{"formula": "YTh3", "sg": "Pm-3m", "case": "neutral V_Y defect, 32-atom cell, Th-rich", "xc": "DFT-PBEsol", "remark": "doubtful", "energy of formation [eV]": 2.20}
{"formula": "PtPdSe2S2", "sg": "P-1", "case": "neutral V_S defect (next to 2 Pt and 1 S), 24-atom cell, from the pure elements", "xc": "TPSS", "remark": "doubtful: it includes the strain energy of another functional's geometry", "energy of formation [eV]": 2.64}
{"formula": "TaSTe", "sg": "I-4m2", "case": "neutral V_Ta defect, 24-atom cell, from the pure elements", "xc": "DFT-PBE", "energy of formation [eV]": 2.11}
{"formula": "ScSbSeTe2", "case": "neutral Sb_Sc defect in a sheet, 35-atom cell, from the pure elements", "xc": "optB88-vdW", "remark": "doubtful: it includes the strain energy of another functional's geometry", "energy of formation [eV]": 2.85}
{"formula": "Bi2Sb2STe5", "sg": "P1", "case": "neutral V_Te defect (site 5 of 5), 30-atom cell, from the pure elements", "xc": "DFT-PBEsol", "remark": "doubtful", "energy of formation [eV]": 1.19}
{"formula": "Na4Li2MnCl8", "sg": "I4/mmm", "case": "neutral Na_Li defect, 30-atom cell, from the pure elements", "xc": "DFT-r2SCAN", "remark": "doubtful: it includes the strain energy of another functional's geometry", "energy of formation [eV]": -0.30}
{"formula": "BiSbSe2Te", "case": "neutral V_Sb defect in a sheet, 20-atom cell, from the pure elements", "xc": "DFT-r2SCAN", "remark": "doubtful: it includes the strain energy of another functional's geometry", "energy of formation [eV]": 2.17}
{"formula": "alpha-quartz GeO2", "sg": "P3221", "case": "neutral V_O defect, 27-atom cell, O-rich", "xc": "SevenNet-0 (machine-learned potential)", "energy of formation [eV]": 3.60}